Ag2HgSiTe4 (I-42m), electrons / r²SCAN with spin–orbit coupling (remark: The undoped crystal's own electrons and holes change the coefficient by 10 μV/K or more up to 10¹⁹ per cm³ at 600 K and up to 10¹⁹ at 900 K, and the second set's often at heavier doping and lower temperature too. Those values hang on the gap, and on giving electrons and holes the same relaxation time. r2SCAN usually makes a gap too narrow. HSE06 gives these bands a gap of 0.48 eV) / Seebeck coefficient at 300 K (doping 1e+18 per cm³): -135 μV/K / Seebeck coefficient at 300 K (doping 1e+19 per cm³): -113 μV/K / Seebeck coefficient at 300 K (doping 1e+20 per cm³): -53 μV/K
LiNO3·3H2O (Cmcm), free holes / r²SCAN with spin–orbit coupling (remark: The holes are so heavy that they may hop rather than move in bands, which the calculation assumes) / Seebeck coefficient at 300 K (doping 1e+18 per cm³): 774 μV/K / Seebeck coefficient at 300 K (doping 1e+19 per cm³): 576 μV/K / Seebeck coefficient at 300 K (doping 1e+20 per cm³): 378 μV/K / Seebeck coefficient at 300 K (doping 1e+21 per cm³): 182 μV/K
AsTeSe2 (P1), electron carriers / HSE06 with spin–orbit coupling / Seebeck coefficient at 300 K (doping 1e+18 per cm³): -524 μV/K / Seebeck coefficient at 300 K (doping 1e+19 per cm³): -328 μV/K / Seebeck coefficient at 300 K (doping 1e+20 per cm³): -150 μV/K / Seebeck coefficient at 300 K (doping 1e+21 per cm³): -49 μV/K
SrSnS2 (Cm), holes / r²SCAN with spin–orbit coupling (remark: The undoped crystal's own electrons and holes change the coefficient by 10 μV/K or more up to 10¹⁸ per cm³ at 900 K, and the second set's often at heavier doping and lower temperature too. Those values hang on the gap, and on giving electrons and holes the same relaxation time. r2SCAN usually makes a gap too narrow. HSE06 gives these bands a gap of 0.82 eV) / Seebeck coefficient at 300 K (doping 1e+18 per cm³): 356 μV/K / Seebeck coefficient at 300 K (doping 1e+19 per cm³): 165 μV/K / Seebeck coefficient at 300 K (doping 1e+20 per cm³): 53 μV/K
Sr3SnSe4 (Pmm2), holes / r²SCAN with spin–orbit coupling (remark: The undoped crystal's own electrons and holes change the coefficient by 10 μV/K or more up to 10¹⁸ per cm³ at 900 K, and the second set's often at heavier doping and lower temperature too. Those values hang on the gap, and on giving electrons and holes the same relaxation time. r2SCAN usually makes a gap too narrow. HSE06 gives these bands a gap of 0.98 eV) / Seebeck coefficient at 300 K (doping 1e+18 per cm³): 407 μV/K / Seebeck coefficient at 300 K (doping 1e+19 per cm³): 212 μV/K / Seebeck coefficient at 300 K (doping 1e+20 per cm³): 67 μV/K
LaAgOTe (P4/nmm), holes / HSE06 with spin–orbit coupling / Seebeck coefficient at 300 K (doping 1e+18 per cm³): 406 μV/K / Seebeck coefficient at 300 K (doping 1e+19 per cm³): 218 μV/K / Seebeck coefficient at 300 K (doping 1e+20 per cm³): 86 μV/K / Seebeck coefficient at 300 K (doping 1e+21 per cm³): 33 μV/K
thortveitite (Sc2Si2O7) (C2/m), electrons / r²SCAN with spin–orbit coupling / Seebeck coefficient at 300 K (doping 1e+18 per cm³): -587 μV/K / Seebeck coefficient at 300 K (doping 1e+19 per cm³): -389 μV/K / Seebeck coefficient at 300 K (doping 1e+20 per cm³): -201 μV/K / Seebeck coefficient at 300 K (doping 1e+21 per cm³): -64 μV/K
BaMg2Sb2 (barium magnesium antimonide) (P-3m1), electron carriers / r²SCAN with spin–orbit coupling (remark: The undoped crystal's own electrons and holes change the coefficient by 10 μV/K or more up to 10¹⁸ per cm³ at 900 K, and the second set's often at heavier doping and lower temperature too. Those values hang on the gap, and on giving electrons and holes the same relaxation time. r2SCAN usually makes a gap too narrow. HSE06 gives these bands a gap of 1.14 eV) / Seebeck coefficient at 300 K (doping 1e+18 per cm³): -524 μV/K / Seebeck coefficient at 300 K (doping 1e+19 per cm³): -328 μV/K / Seebeck coefficient at 300 K (doping 1e+20 per cm³): -148 μV/K / Seebeck coefficient at 300 K (doping 1e+21 per cm³): -39 μV/K
BaCaCr2O8 (barium calcium chromium oxide) (P-3m1), free holes / HSE06 with spin–orbit coupling / Seebeck coefficient at 300 K (doping 1e+18 per cm³): 661 μV/K / Seebeck coefficient at 300 K (doping 1e+19 per cm³): 463 μV/K / Seebeck coefficient at 300 K (doping 1e+20 per cm³): 268 μV/K / Seebeck coefficient at 300 K (doping 1e+21 per cm³): 95 μV/K
KCuO2 (potassium copper oxide) (Cmcm), free holes / HSE06 with spin–orbit coupling / Seebeck coefficient at 300 K (doping 1e+18 per cm³): 728 μV/K / Seebeck coefficient at 300 K (doping 1e+19 per cm³): 530 μV/K / Seebeck coefficient at 300 K (doping 1e+20 per cm³): 334 μV/K / Seebeck coefficient at 300 K (doping 1e+21 per cm³): 151 μV/K
YIn3S6 (yttrium indium sulfide) (P21/m), electron carriers / r²SCAN with spin–orbit coupling / Seebeck coefficient at 300 K (doping 1e+18 per cm³): -311 μV/K / Seebeck coefficient at 300 K (doping 1e+19 per cm³): -149 μV/K / Seebeck coefficient at 300 K (doping 1e+20 per cm³): -84 μV/K / Seebeck coefficient at 300 K (doping 1e+21 per cm³): -12 μV/K
Cu2HgGeSeS3 (Cm), electrons / HSE06 with spin–orbit coupling / Seebeck coefficient at 300 K (doping 1e+18 per cm³): -237 μV/K / Seebeck coefficient at 300 K (doping 1e+19 per cm³): -85 μV/K / Seebeck coefficient at 300 K (doping 1e+20 per cm³): -27 μV/K
BaZn2(BO3)2 (P212121), electron carriers / r²SCAN with spin–orbit coupling / Seebeck coefficient at 300 K (doping 1e+18 per cm³): -398 μV/K / Seebeck coefficient at 300 K (doping 1e+19 per cm³): -208 μV/K / Seebeck coefficient at 300 K (doping 1e+20 per cm³): -65 μV/K
Cd2GeSiAs4 (I-4), electrons / r²SCAN with spin–orbit coupling (remark: The undoped crystal's own electrons and holes change the coefficient by 10 μV/K or more up to 10¹⁸ per cm³ at 900 K, and the second set's often at heavier doping and lower temperature too. Those values hang on the gap, and on giving electrons and holes the same relaxation time. r2SCAN usually makes a gap too narrow. HSE06 gives these bands a gap of 1.01 eV) / Seebeck coefficient at 300 K (doping 1e+18 per cm³): -146 μV/K / Seebeck coefficient at 300 K (doping 1e+19 per cm³): -46 μV/K / Seebeck coefficient at 300 K (doping 1e+20 per cm³): -51 μV/K
Sr2CaP4 (strontium calcium phosphide) (Fdd2), electron carriers / r²SCAN with spin–orbit coupling (remark: The undoped crystal's own electrons and holes change the coefficient by 10 μV/K or more up to 10¹⁸ per cm³ at 900 K, and the second set's often at heavier doping and lower temperature too. Those values hang on the gap, and on giving electrons and holes the same relaxation time. r2SCAN usually makes a gap too narrow. HSE06 gives these bands a gap of 1.50 eV) / Seebeck coefficient at 300 K (doping 1e+18 per cm³): -508 μV/K / Seebeck coefficient at 300 K (doping 1e+19 per cm³): -317 μV/K / Seebeck coefficient at 300 K (doping 1e+20 per cm³): -156 μV/K / Seebeck coefficient at 300 K (doping 1e+21 per cm³): -52 μV/K
Ca2SiB2O7 (P-421m), electron carriers / r²SCAN with spin–orbit coupling / Seebeck coefficient at 300 K (doping 1e+18 per cm³): -428 μV/K / Seebeck coefficient at 300 K (doping 1e+19 per cm³): -236 μV/K / Seebeck coefficient at 300 K (doping 1e+20 per cm³): -82 μV/K / Seebeck coefficient at 300 K (doping 1e+21 per cm³): -23 μV/K
Cu2HgSiS4 (Pmn21), holes / HSE06 with spin–orbit coupling / Seebeck coefficient at 300 K (doping 1e+18 per cm³): 545 μV/K / Seebeck coefficient at 300 K (doping 1e+19 per cm³): 351 μV/K / Seebeck coefficient at 300 K (doping 1e+20 per cm³): 182 μV/K / Seebeck coefficient at 300 K (doping 1e+21 per cm³): 68 μV/K
Au3GeP7 (P21/m), electron carriers / HSE06 with spin–orbit coupling / Seebeck coefficient at 300 K (doping 1e+18 per cm³): -15 μV/K / Seebeck coefficient at 300 K (doping 1e+19 per cm³): -36 μV/K / Seebeck coefficient at 300 K (doping 1e+20 per cm³): -66 μV/K / Seebeck coefficient at 300 K (doping 1e+21 per cm³): -18 μV/K
Mg2GaSbN4 (Pmn21), free holes / r²SCAN with spin–orbit coupling / Seebeck coefficient at 300 K (doping 1e+18 per cm³): 654 μV/K / Seebeck coefficient at 300 K (doping 1e+19 per cm³): 457 μV/K / Seebeck coefficient at 300 K (doping 1e+20 per cm³): 266 μV/K / Seebeck coefficient at 300 K (doping 1e+21 per cm³): 110 μV/K
BeP2 (beryllium phosphide) (C2/c), free holes / HSE06 with spin–orbit coupling / Seebeck coefficient at 300 K (doping 1e+18 per cm³): 481 μV/K / Seebeck coefficient at 300 K (doping 1e+19 per cm³): 289 μV/K / Seebeck coefficient at 300 K (doping 1e+20 per cm³): 124 μV/K / Seebeck coefficient at 300 K (doping 1e+21 per cm³): 44 μV/K
Ag2PO3F (C2/c), holes / r²SCAN with spin–orbit coupling (remark: The undoped crystal's own electrons and holes change the coefficient by 10 μV/K or more up to 10¹⁸ per cm³ at 900 K, and the second set's often at heavier doping and lower temperature too. Those values hang on the gap, and on giving electrons and holes the same relaxation time. r2SCAN usually makes a gap too narrow. HSE06 gives these bands a gap of 2.65 eV; The holes are so heavy that they may hop rather than move in bands, which the calculation assumes) / Seebeck coefficient at 300 K (doping 1e+18 per cm³): 768 μV/K / Seebeck coefficient at 300 K (doping 1e+19 per cm³): 569 μV/K / Seebeck coefficient at 300 K (doping 1e+20 per cm³): 370 μV/K / Seebeck coefficient at 300 K (doping 1e+21 per cm³): 167 μV/K
Pr2O2S (P-3m1), free holes / hybrid DFT (HSE06) / Seebeck coefficient at 300 K (doping 1e+18 per cm³): 615 μV/K / Seebeck coefficient at 300 K (doping 1e+19 per cm³): 417 μV/K / Seebeck coefficient at 300 K (doping 1e+20 per cm³): 224 μV/K / Seebeck coefficient at 300 K (doping 1e+21 per cm³): 68 μV/K
AgAu3S2 (R-3m), holes / HSE06 with spin–orbit coupling / Seebeck coefficient at 300 K (doping 1e+18 per cm³): 419 μV/K / Seebeck coefficient at 300 K (doping 1e+19 per cm³): 240 μV/K / Seebeck coefficient at 300 K (doping 1e+20 per cm³): 136 μV/K / Seebeck coefficient at 300 K (doping 1e+21 per cm³): 87 μV/K
Sr2BiInO6 (strontium bismuth indium oxide) (P21/c), electron carriers / r²SCAN with spin–orbit coupling / Seebeck coefficient at 300 K (doping 1e+18 per cm³): -411 μV/K / Seebeck coefficient at 300 K (doping 1e+19 per cm³): -219 μV/K / Seebeck coefficient at 300 K (doping 1e+20 per cm³): -73 μV/K
Cu2HfSeS2 (C2/m), free holes / r²SCAN with spin–orbit coupling (remark: The undoped crystal's own electrons and holes change the coefficient by 10 μV/K or more up to 10¹⁹ per cm³ at 900 K, and the second set's often at heavier doping and lower temperature too. Those values hang on the gap, and on giving electrons and holes the same relaxation time. r2SCAN usually makes a gap too narrow. HSE06 gives these bands a gap of 1.48 eV) / Seebeck coefficient at 300 K (doping 1e+18 per cm³): 482 μV/K / Seebeck coefficient at 300 K (doping 1e+19 per cm³): 290 μV/K / Seebeck coefficient at 300 K (doping 1e+20 per cm³): 145 μV/K / Seebeck coefficient at 300 K (doping 1e+21 per cm³): 79 μV/K
orthorhombic Bi2SiO5 (Cmc21), free holes / HSE06 with spin–orbit coupling / Seebeck coefficient at 300 K (doping 1e+18 per cm³): 590 μV/K / Seebeck coefficient at 300 K (doping 1e+19 per cm³): 393 μV/K / Seebeck coefficient at 300 K (doping 1e+20 per cm³): 204 μV/K / Seebeck coefficient at 300 K (doping 1e+21 per cm³): 74 μV/K
CaNiF6 (R-3), holes / r²SCAN+U with spin–orbit coupling (remark: The holes are so heavy that they may hop rather than move in bands, which the calculation assumes) / Seebeck coefficient at 300 K (doping 1e+18 per cm³): 820 μV/K / Seebeck coefficient at 300 K (doping 1e+19 per cm³): 622 μV/K / Seebeck coefficient at 300 K (doping 1e+20 per cm³): 424 μV/K / Seebeck coefficient at 300 K (doping 1e+21 per cm³): 226 μV/K
cubic antiperovskite Na3OCl, electron carriers / r²SCAN with spin–orbit coupling / Seebeck coefficient at 300 K (doping 1e+18 per cm³): -371 μV/K / Seebeck coefficient at 300 K (doping 1e+19 per cm³): -183 μV/K / Seebeck coefficient at 300 K (doping 1e+20 per cm³): -54 μV/K
La4Zr3O12 (P-1), holes / r²SCAN with spin–orbit coupling (remark: The holes are so heavy that they may hop rather than move in bands, which the calculation assumes) / Seebeck coefficient at 300 K (doping 1e+18 per cm³): 746 μV/K / Seebeck coefficient at 300 K (doping 1e+19 per cm³): 548 μV/K / Seebeck coefficient at 300 K (doping 1e+20 per cm³): 351 μV/K / Seebeck coefficient at 300 K (doping 1e+21 per cm³): 161 μV/K
K2SrCdSb2 (potassium strontium cadmium antimonide) (Pmc21), electron carriers / r²SCAN with spin–orbit coupling (remark: The undoped crystal's own electrons and holes change the coefficient by 10 μV/K or more up to 10¹⁸ per cm³ at 900 K, and the second set's often at heavier doping and lower temperature too. Those values hang on the gap, and on giving electrons and holes the same relaxation time. r2SCAN usually makes a gap too narrow. HSE06 gives these bands a gap of 0.73 eV) / Seebeck coefficient at 300 K (doping 1e+18 per cm³): -252 μV/K / Seebeck coefficient at 300 K (doping 1e+19 per cm³): -98 μV/K / Seebeck coefficient at 300 K (doping 1e+20 per cm³): -35 μV/K
cubic PbZrO3, electron carriers / r²SCAN with spin–orbit coupling / Seebeck coefficient at 300 K (doping 1e+18 per cm³): -447 μV/K / Seebeck coefficient at 300 K (doping 1e+19 per cm³): -254 μV/K / Seebeck coefficient at 300 K (doping 1e+20 per cm³): -94 μV/K / Seebeck coefficient at 300 K (doping 1e+21 per cm³): -25 μV/K
SnGeTe2 (R3m), electron carriers / r²SCAN with spin–orbit coupling (remark: The undoped crystal's own electrons and holes change the coefficient by 10 μV/K or more up to 10²⁰ per cm³ at 300 K, up to 10²⁰ at 600 K and up to 10²⁰ at 900 K, and the second set's often at heavier doping and lower temperature too. Those values hang on the overlap, and on giving electrons and holes the same relaxation time. r2SCAN can close a real gap. HSE06 gives these bands a gap of 0.05 eV) / Seebeck coefficient at 300 K (doping 1e+18 per cm³): -60 μV/K / Seebeck coefficient at 300 K (doping 1e+19 per cm³): -81 μV/K / Seebeck coefficient at 300 K (doping 1e+20 per cm³): -122 μV/K / Seebeck coefficient at 300 K (doping 1e+21 per cm³): -41 μV/K